Computed values

formula	space group	functional	remark	ΔH_mix relative to PtSTe (P3̄m1) and PtSeTe (P3̄m1) [meV atom⁻¹]
trigonal Pt₆S₅SeTe₆	P31m	PET-OMat-S (machine-learned potential)	doubtful: it includes the strain energy of another functional's geometry	1.680
trigonal Pt₆SSe₅Te₆	P31m	PET-OMat-S (machine-learned potential)	doubtful: it includes the strain energy of another functional's geometry	1.752
trigonal Pt₂SSeTe₂	P3m1	r2SCAN	doubtful: it includes the strain energy of another functional's geometry	1.981